Crystal, Case, Method, Remark, "Zn 2p3/2 BE (vs. E_vac of the adsorbate-free surface, one-point calibration to experiment) [eV]"
hydroxylated wurtzite ZnO(0001) surface with 5.6 OH per nm² in bridge sites, "surface Zn atom (bonded to H and 3 O; 1.1 Å below the adsorbate-free surface's top heavy atom) beside intact adsorbed SiH4, 0.92 nm⁻² coverage", PBEsol ΔSCF on r2SCAN+rVV10 geometries, "its lab check passed, but had no case like this; the slab has an unscreened polarization field; the slab's own field lowers the top's lines by roughly 0.2 eV against the substrate's; its calibration, in a metal, may not carry over; at best metastable, as a reacted form is lower; a bond of the surface opens", 1024.22